Simulation summary

Q: What does r2SCAN meta-GGA give for Li on Y's site in YAG (Y3Al5O12) [Ia-3d]?
A: The Bader charge of the Li atom (defect charge -2) is 0.93 e.

Q: What does transition-state theory with Eckart tunneling on r²SCAN-D4//ωB97X-D3(BJ) give for the gas-phase reaction SiCl(CH3)3 + HBr → SiBr(CH3)3 + HCl (remark: the same calculation in ωB97M-V missed its lab check on rates)?
A: The log10 of the rate constant in cm³ molecule⁻¹ s⁻¹ (100 °C, high-pressure limit) is -31.5, the log10 of the rate constant in cm³ molecule⁻¹ s⁻¹ (200 °C, high-pressure limit) is -27.6, the log10 of the rate constant in cm³ molecule⁻¹ s⁻¹ (300 °C, high-pressure limit) is -25.0 and the log10 of the rate constant in cm³ molecule⁻¹ s⁻¹ (400 °C, high-pressure limit) is -23.2.

Q: What does PBEsol on HSE06 geometries give for calcium replacing gallium next to iron replacing gallium in β-Ga2O3 (charge +1, spin 3/2, on the Ga site with 6 O at a mean 2.00 Å and the Ga site with 6 O at a mean 2.00 Å, about C1 symmetry, nucleus: Ca with 6 O at 2.14 to 2.35 Å, part of the defect, 3.13 Å from the atom with the most spin) (remark: the ground state is unsure)?
A: The quadrupole coupling eQVzz/h of ⁴³Ca is -3.97 MHz and the net spin on the atom (in its Voronoi cell) is 0.006 electrons.

Task: estimate the HSE06 on r²SCAN geometries result for copper on the gallium sublattice at the Ga-core 30° Shockley partial dislocation in GaP [F-43m] (Burgers vector 1/6⟨112⟩, line along ⟨110⟩, glide plane (111), core structure: glide set, with its core atoms paired along the line, one defect per 15.4 Å of line) (remark: the same calculation in r2SCAN missed its lab check in Si).
Answer: binding energy to the dislocation (positive if they attract, Fermi level 0.71 eV above the valence band) 1.69 eV and binding energy to the dislocation (positive if they attract, Fermi level 1.96 eV above the valence band) -0.09 eV

Task: estimate the HSE06 on r²SCAN geometries result for an O atom (bonded to 3 In and 1 Zn; 3.70 Å from the defect) at interstitial H (charge +1; as a hydroxyl; nearest metals In at 2.6 Å, In at 2.6 Å, In at 2.6 Å, In at 2.8 Å and In at 3.4 Å) in amorphous indium zinc oxide with an atomic In:Zn ratio of 5:1 (remark: such values missed their lab check; a learned potential made the glass).
Answer: quadrupole coupling C_Q of ¹⁷O 2.29 MHz

Q: What does r2SCAN meta-GGA give for a Zn atom (bonded to 4 O; 3.68 Å from the defect) at an O vacancy (charge 0; the missing O was bonded to 1 In and 2 Zn; nearest metals Zn at 1.4 Å, Zn at 1.7 Å, In at 1.9 Å, Zn at 3.4 Å and Zn at 3.5 Å) in amorphous indium zinc oxide with an atomic In:Zn ratio of 1:1 (remark: not checked against measurements; a learned potential made the glass; with the core hole its sign may differ)?
A: The initial-state Zn 1s binding-energy shift (relative to its element's mean in the defect-free film) is 0.12 eV and the initial-state Zn 1s binding-energy shift (relative to the same atom without the defect) is 0.02 eV.

Q: What does rev-vdW-DF2 give for solid Cr(C14H24N)2 (C14H24N has SMILES Cc1c(C(C)(C)C)[n-]c(C(C)(C)C)c1C) (molecular solid crystallizing in P21/c, primitive cell containing 4 formula units)?
A: The density is 1.159 g/cm³ and the lattice constant along the unique axis is 31.863 Å.

Task: estimate the r²SCAN+rVV10 result for Ta(NtBu)(NEt2)3 adsorbed on bare Pd(111) (non-dissociative adsorption, θ = 0.61 nm⁻²) (remark: this method missed its lab check).
Answer: adsorption energy (negative if bound) -3.11 eV